{"compound": "Rh", "space_group": "Fm-3m", "system": "solute W on the (111) surface, unreconstructed, with the B step (close-packed, with a triangular microfacet), on the vicinal (332) surface with terraces 12.3 Å wide, one W per 8.0 Å of step", "method": "RPBE on rescaled PBEsol geometries", "remark": "the same calculation in r2SCAN+rVV10 missed its lab check; a single point with large forces left, so relaxing it would change the energy", "step-edge binding energy Eb (most favourable terrace site to most favourable step site, positive for attraction to the step) [eV]": 0.60, "step energy change Δβ per unit length (W moved from terrace to step) [meV/Å]": -74, "log₁₀ of the step/terrace Boltzmann population ratio per site at 25 °C (lowest-energy site of each, dilute limit)": 10.2, "log₁₀ of the step/terrace Boltzmann population ratio per site at 200 °C (lowest-energy site of each, dilute limit)": 6.4, "log₁₀ of the step/terrace Boltzmann population ratio per site at 400 °C (lowest-energy site of each, dilute limit)": 4.5}
{"compound": "Ru", "space_group": "P63/mmc", "system": "adsorbed atomic Br on the (0001) surface, unreconstructed, with the A step (close-packed, with a square microfacet), on the vicinal (01-19) surface with terraces 10.5 Å wide on average, between A and B steps in turn, one Br per 8.1 Å of step", "method": "DFT-PBEsol", "remark": "the same calculation in r2SCAN+rVV10 missed its lab check", "step-edge binding energy Eb (most favourable terrace site to most favourable step site, positive for attraction to the step) [eV]": 0.16, "step energy change Δβ per unit length (Br moved from terrace to step) [meV/Å]": -19, "log₁₀ of the step/terrace Boltzmann population ratio per site at 25 °C (lowest-energy site of each, dilute limit)": 2.7, "log₁₀ of the step/terrace Boltzmann population ratio per site at 200 °C (lowest-energy site of each, dilute limit)": 1.7, "log₁₀ of the step/terrace Boltzmann population ratio per site at 400 °C (lowest-energy site of each, dilute limit)": 1.2}
{"compound": "tungsten", "space_group": "No. 229", "system": "N adatom on the (110) surface, unreconstructed vicinal (5 4 -1) surface, steps along [1-11], terrace width 11.6 Å, one N atom per 8.2 Å of step length", "method": "RPBE on rescaled PBEsol geometries", "remark": "the same calculation in r2SCAN+rVV10 missed its lab check; the binding is too near zero to tell its sign", "step-edge binding energy Eb (most favourable terrace site to most favourable step site, positive for attraction to the step) [eV]": -0.05, "step energy change Δβ per unit length (N moved from terrace to step) [meV/Å]": 6, "log₁₀ of the step/terrace Boltzmann population ratio per site at 25 °C (lowest-energy site of each, dilute limit)": -0.8, "log₁₀ of the step/terrace Boltzmann population ratio per site at 200 °C (lowest-energy site of each, dilute limit)": -0.5, "log₁₀ of the step/terrace Boltzmann population ratio per site at 400 °C (lowest-energy site of each, dilute limit)": -0.4}
{"compound": "molybdenum", "space_group": "No. 229", "system": "S adatom on the (110) surface, unreconstructed vicinal (5 4 -1) surface, steps along [1-11], terrace width 11.5 Å, one S atom per 8.1 Å of step length", "method": "r2SCAN+rVV10 on rescaled PBEsol geometries", "remark": "this method missed its lab check", "step-edge binding energy Eb (most favourable terrace site to most favourable step site, positive for attraction to the step) [eV]": -0.14, "step energy change Δβ per unit length (S moved from terrace to step) [meV/Å]": 17, "log₁₀ of the step/terrace Boltzmann population ratio per site at 25 °C (lowest-energy site of each, dilute limit)": -2.3, "log₁₀ of the step/terrace Boltzmann population ratio per site at 200 °C (lowest-energy site of each, dilute limit)": -1.4, "log₁₀ of the step/terrace Boltzmann population ratio per site at 400 °C (lowest-energy site of each, dilute limit)": -1.0}